Calculated properties

Calculations on an In atom (bonded to 6 O; 3.44 Å from the defect) at an O vacancy holding one H (charge -1; as H on metal; the missing O was bonded to 3 Ga; nearest metals Ga at 1.7 Å, Ga at 1.7 Å, Ga at 1.7 Å, Ga at 3.5 Å and Ga at 3.7 Å) in amorphous mixed oxide of indium, gallium and zinc in the atomic proportions 1:4:1 with LAK on r2SCAN geometries (remark: such values missed their lab check, which had only other elements; a learned potential made the glass; metals trap two of the electrons, and in HSE06 such forms are almost never as stable as charge +1) yield a quadrupole coupling C_Q of ¹¹⁵In of 199 MHz. With HSE06 on r2SCAN geometries, we obtain for an In atom (bonded to 6 O at 2.08 to 2.47 Å) in amorphous In-Zn mixed oxide with a molar In-to-Zn ratio of 5:1 (defect-free, quenched sample 3) (remark: such values missed their lab check, which had only other elements; a learned potential made the glass) a quadrupole coupling C_Q of ¹¹⁵In of -197 MHz. Calculations on an In atom (neighbours O at 2.11, 2.14, 2.20, 2.21 and 2.39 Å; H at 1.85 Å; nearest metal Ga at 3.23 Å; 1.85 Å from the defect) at an O vacancy holding two H (charge 0; as two H on metals; the missing O was bonded to 3 In and 1 Ga; nearest metals Ga at 2.1 Å, In at 2.2 Å, In at 2.2 Å, In at 2.3 Å and In at 3.6 Å) in amorphous In-Ga oxide (In:Ga = 3:1) with HSE06 on r2SCAN geometries (remark: such values missed their lab check, which had only other elements; a learned potential made the glass) yield a quadrupole coupling C_Q of ¹¹⁵In of 201 MHz and a field-gradient asymmetry η of 0.77. Calculations on an In atom (bonded to 5 O; 2.32 Å from the defect) at an O vacancy holding two H (charge +2; as one H on metal and a hydroxyl; the missing O was bonded to 1 In and 2 Ga; nearest metals Ga at 1.8 Å, Ga at 1.9 Å, In at 2.3 Å, Ga at 3.1 Å and Ga at 3.3 Å) in amorphous In-Ga oxide (In:Ga = 1:5) with LAK on r2SCAN geometries (remark: such values missed their lab check, which had only other elements; a learned potential made the glass) yield a quadrupole coupling C_Q of ¹¹⁵In of -114 MHz. Calculations on an In atom (bonded to 5 O and 1 H; to 6 O without the defect; 1.99 Å from the defect) at an O vacancy holding two H (charge 0; as two H on metals; the missing O was bonded to 4 In; nearest metals In at 1.9 Å, In at 2.1 Å, In at 2.4 Å, In at 2.6 Å and In at 3.4 Å) in amorphous In-Zn mixed oxide with a molar In-to-Zn ratio of 2:1 with LAK on r2SCAN geometries (remark: such values missed their lab check, which had only other elements; a learned potential made the glass; the sign means little, as η is near 1) yield a quadrupole coupling C_Q of ¹¹⁵In of -163 MHz. Calculations on an In atom (bonded to 3 O and 1 H; to 4 O without the defect; 1.88 Å from the defect) at an O vacancy holding one H (charge +1; as H on metal; the missing O was bonded to 2 In and 2 Zn; nearest metals Zn at 2.0 Å, In at 2.1 Å, In at 2.4 Å, Zn at 2.5 Å and Zn at 3.5 Å) in amorphous mixed oxide of indium, gallium and zinc in the atomic proportions 2:1:3 with LAK on r2SCAN geometries (remark: such values missed their lab check, which had only other elements; a learned potential made the glass) yield a quadrupole coupling C_Q of ¹¹⁵In of 232 MHz. With r2SCAN, we obtain for an In atom (bonded to 5 O; to 6 O without the defect; 2.36 Å from the defect) at an O vacancy holding one H (charge +1; as H on metal; the missing O was bonded to 4 In; nearest metals In at 2.1 Å, In at 2.1 Å, In at 2.4 Å, In at 2.5 Å and In at 3.5 Å) in amorphous In2O3 (remark: such values missed their lab check, which had only other elements; a learned potential made the glass; the sign means little, as η is near 1) a quadrupole coupling C_Q of ¹¹⁵In of 124 MHz and a field-gradient asymmetry η of 0.94. With HSE06 on r2SCAN geometries, we obtain for an In atom (bonded to 5 O; to 6 O without the defect; 2.36 Å from the defect) at an O vacancy (charge +2; the missing O was bonded to 4 In; nearest metals In at 2.4 Å, In at 2.4 Å, In at 2.6 Å, In at 2.7 Å and Ga at 3.3 Å) in amorphous mixed oxide of indium, gallium and zinc in the atomic proportions 3:2:1 (remark: such values missed their lab check, which had only other elements; a learned potential made the glass; includes a lasting rearrangement of the glass) a quadrupole coupling C_Q of ¹¹⁵In of 157 MHz.